Calculated properties

Calculations on NH$_{3}$ adsorbed on the clean Rh(111) surface (not dissociated, surface concentration 1.01E14 cm-2) with vdW-DF2 yield a shortest bond from adsorbate N to surface Rh of 2.23 Å.